DFT results

- Rh<sub>2</sub>NiGa intermetallic [Fm-3m]: r2SCAN meta-GGA nearest neighbours (Rh–Ga) 2.56 Å, nearest neighbours (Rh–Ni) 2.56 Å
- europium palladium aluminum silicide (EuPdAl<sub>4</sub>Si<sub>2</sub>) [P4/mmm]: r2SCAN meta-GGA site moments (Eu) 6.81 μB
- barium silver selenide (BaAgSe<sub>2</sub>) [P4/mmm]: r2SCAN+rVV10 field gradient Vzz (Se) 36.6 ×10²¹ V/m², field gradient's asymmetry (Se) 0.03
- LiMgScF6 [P42nm]: r2SCAN meta-GGA mean electron mass 15.00 electron masses
- GaSnBrCl4 [C2/m]: r2SCAN+rVV10 electron mass within layers 0.60 m_e, electron density of states mass 2.7 m_e, effective density of conduction states at 300 K 1.1e+20 per cm³, distance to the next conduction band 0.00 eV, hole mass 1.3 m_e, hole mass within layers 1.0 m_e
- Hf<sub>3</sub>NiAu<sub>2</sub>Al<sub>3</sub> intermetallic [P-62m]: r2SCAN meta-GGA states at the Fermi level 0.33 per eV per atom
- Sm2Si2O7 [P21/c]: r2SCAN meta-GGA elastic constant (C44) 50.3 GPa, elastic constant (C55) 45.9 GPa, elastic constant (C66) 34.4 GPa, elastic constant (C15) 9.1 GPa, elastic constant (C25) 14.7 GPa, elastic constant (C35) 24.9 GPa
- Ba<sub>2</sub>Pd<sub>5</sub>Au<sub>5</sub> intermetallic [Pmmm]: r2SCAN meta-GGA mean Bader charge (Ba) 1.39 e, mean Bader charge (Pd) -0.19 e, mean Bader charge (Au) -0.36 e
- SrGa2Te4 [I422]: r2SCAN + SOC valence spin splitting 0.00 meV, valence spin splitting coefficient α 0.10 eV Å, conduction spin splitting 0.00 meV, conduction spin splitting coefficient α 0.07 eV Å
- SrCaPdAg intermetallic [Amm2]: r2SCAN meta-GGA interband ε2 (3 eV) 5.2, interband ε2 (5 eV) 2.7
- Au<sub>8</sub>In<sub>2</sub>Al intermetallic [C2/m]: r2SCAN meta-GGA plasma frequency 6.29 eV, rms Fermi velocity 10.0 ×10⁵ m/s, resistivity times mean free path 13.2 ×10⁻¹⁶ Ω m², lowest plasma frequency 5.70 eV, highest plasma frequency 7.07 eV, resistivity times mean free path along best axis 11.2 ×10⁻¹⁶ Ω m²
- ScMgPd6 [P4/mmm]: r2SCAN meta-GGA computed band gap 0.00 eV